According to DD-r2SCAN, a C–H defect pair (C_Si–H_i) in silicon (net spin 0 μB at charge +1 and 1 μB at charge 0) has a total mass-weighted distortion ΔQ (+1/0) of 0.98 amu^½ Å and a largest atomic displacement between the +1 and 0 charge states of 0.11 Å. According to HISS, Pt on Hf's site in HfZrO4 (Pc) (net spin 0 μB at charge -2 and 1 μB at charge -3, in a metastable form at charge -2) (remark: it has rearranged away from the named sites; one charge is never the lowest (negative U)) has a total mass-weighted distortion ΔQ (-2/-3) of 3.88 amu^½ Å and a largest atomic displacement between the -2 and -3 charge states of 0.52 Å. At the HISS level, a Be dopant on a Si site in alpha-quartz silica (P3_221, no. 154) (net spin 0 μB at charge 0 and 1 μB at charge -1) (remark: the spin is unsure) shows a total mass-weighted distortion ΔQ (0/-1) of 7.61 amu^½ Å and a largest atomic displacement between the 0 and -1 charge states of 0.83 Å. At the HSE06 level, a N dopant on an O site in zinc oxide (net spin 2 μB at charge +1 and 1 μB at charge 0) (remark: one charge is never the lowest (negative U)) shows a total mass-weighted distortion ΔQ (+1/0) of 3.28 amu^½ Å and a largest atomic displacement between the +1 and 0 charge states of 0.22 Å. At the HISS level, a P dopant on an O site in corundum (alumina) (net spin 0 μB at charge +3 and 1 μB at charge +2, in a metastable form at charge +3) (remark: it has rearranged away from the named sites; one charge is never the lowest (negative U)) shows a total mass-weighted distortion ΔQ (+3/+2) of 3.60 amu^½ Å and a largest atomic displacement between the +3 and +2 charge states of 0.48 Å. According to HSE06, Pb on Hf's site in monoclinic HfO2 (P21/c) (net spin 1 μB at charge -1 and 0 μB at charge -2) (remark: one charge is never the lowest (negative U)) has a total mass-weighted distortion ΔQ (-1/-2) of 1.73 amu^½ Å and a largest atomic displacement between the -1 and -2 charge states of 0.14 Å. According to HISS, a W dopant on a Si site in 4H-silicon carbide (on the quasi-cubic site of Si, net spin 0 μB at charge +2 and 1 μB at charge +1) has a total mass-weighted distortion ΔQ (+2/+1) of 0.71 amu^½ Å and a largest atomic displacement between the +2 and +1 charge states of 0.05 Å. According to HSE06, interstitial Pt in wurtzite GaN (P63mc) (net spin 0 μB at charge +2 and 1 μB at charge +1) has a total mass-weighted distortion ΔQ (+2/+1) of 8.08 amu^½ Å and a largest atomic displacement between the +2 and +1 charge states of 0.43 Å. At the HSE06 level, a Ge–vacancy defect pair (Ge_C–Vac_C) in diamond (carbon) (net spin 1 μB at charge +1 and 2 μB at charge 0) shows a total mass-weighted distortion ΔQ (+1/0) of 0.20 amu^½ Å and a largest atomic displacement between the +1 and 0 charge states of 0.02 Å. According to r2SCAN, interstitial N in beta-silicon nitride (net spin 1 μB at charge -2 and 0 μB at charge -3, in a metastable form at charge -3) (remark: one charge is never the lowest (negative U)) has a total mass-weighted distortion ΔQ (-2/-3) of 5.17 amu^½ Å and a largest atomic displacement between the -2 and -3 charge states of 0.73 Å. According to HSE06, B on Ge's site next to a vacancy of Si in zinc-blende SiGe (F-43m) (an ordered alloy, net spin 2 μB at charge -1 and 1 μB at charge -2) (remark: the spin is unsure; the pair isn't bound at some charges) has a total mass-weighted distortion ΔQ (-1/-2) of 2.74 amu^½ Å and a largest atomic displacement between the -1 and -2 charge states of 0.15 Å. At the HSE06 level, interstitial O in IGZO (P2/m, no. 10) (with its cations ordered, net spin 1 μB at charge -1 and 0 μB at charge -2) (remark: one charge is never the lowest (negative U)) shows a total mass-weighted distortion ΔQ (-1/-2) of 4.35 amu^½ Å and a largest atomic displacement between the -1 and -2 charge states of 0.47 Å. At the r2SCAN level, a N interstitial defect in beta-gallium oxide (C2/m, no. 12) (net spin 1 μB at charge 0 and 0 μB at charge -1, in a metastable form at charge 0) shows a total mass-weighted distortion ΔQ (0/-1) of 2.53 amu^½ Å and a largest atomic displacement between the 0 and -1 charge states of 0.21 Å. According to HSE06, a C interstitial defect in aluminum nitride (net spin 0 μB at charge +4 and 1 μB at charge +3) (remark: one charge is never the lowest (negative U); the same atoms are lower as another defect; an unsure charge correction) has a total mass-weighted distortion ΔQ (+4/+3) of 1.55 amu^½ Å and a largest atomic displacement between the +4 and +3 charge states of 0.21 Å. At the HSE06 level, a Ga dangling bond back-bonded to three N atoms near the interface of Si3N4 on the polar faces of Al0.25Ga0.75N (0.6 Å into the Al0.25Ga0.75N from interface 1, the metal face, (0001), of Al0.25Ga0.75N against Si3N4) (remark: one site in one model; the defect moves or rebonds away from this site; this method failed its lab check on Si and SiC; includes rebonding) shows a mass-weighted distortion ΔQ (+1/-1) of 8.6 amu^½ Å. At the HSE06 level, missing N atom near the interface of an Al2O3 film on Al0.25Ga0.75N(0001) (1.5 Å into the Al0.25Ga0.75N from interface 1, the Ga face, (0001), of Al0.25Ga0.75N against Al2O3, at a site bonded to 1 Al + 3 Ga) (remark: one site in one model; the defect moves or rebonds away from this site; not converged with the cell's size; this method missed its lab check; includes rebonding) shows a mass-weighted distortion ΔQ (+3/+1) of 9.3 amu^½ Å.